DFT results

MgZn₄O₅ in Immm, Ni_{Zn} (site 2 of 2), 1-in-20 replacement / LC-ωPBE / theoretical largest spacing between adjacent energy levels near the Fermi level: 8.562 eV / theoretical energy gap between occupied and unoccupied states: 8.562 eV / net spin magnetic moment per cell: 2 μ_B / largest single-site spin moment (m_max): 1.729 μ_B [experiment: Zn0.8Mg0.2O (alloy, wurtzite, P63mc): optical gap 3.75 eV (film, 300 K, nominal composition, Mg fraction 0.1725 by EDX, Tauc plot of absorption)]
chalcostibite copper antimony disulfide, C_{S} (3-fold site), 1-in-16 replacement / HSE06 / theoretical largest spacing between adjacent energy levels near the Fermi level: 1.162 eV / theoretical energy gap between occupied and unoccupied states: 0.000 eV [experiment: CuSbS2 (Pnma): optical gap 1.5 eV (surface oxidised to antimony oxide, optical measurements)]
B-Ta2O5 in C2/c / PBEsol / theoretical largest spacing between adjacent energy levels near the Fermi level: 3.093 eV / theoretical energy gap between occupied and unoccupied states: 3.093 eV [experiment: Ta2O5 (phase not stated): band gap 4.1 eV (approximate value)]
In₂Ga₂AlN₅ in I-4m2 / evGW0@PBEsol / theoretical largest spacing between adjacent energy levels near the Fermi level: 1.481 eV / theoretical energy gap between occupied and unoccupied states: 1.481 eV